Task: estimate the r2SCAN shifted to the HSE06 gap result for Na2TlYF8 [Pmmm].
Answer: energy at which direct absorption first reaches 1 per micrometre 5.53 eV, calculated absorption onset energy minus bandgap 0.54 eV, energy at which direct absorption first reaches 10 per micrometre 5.71 eV, coefficient of direct absorption for 589 nm light 0.00 per μm and photovoltaic efficiency limit of a 0.5 μm film from direct optical transitions 0.0 %

Q: What does r2SCAN give for monoclinic Sr$_{3}$Pd$_{4}$Ga$_{2}$ [C2/m]?
A: The elastic stiffness constant C$_{46}$ is 6.4 GPa.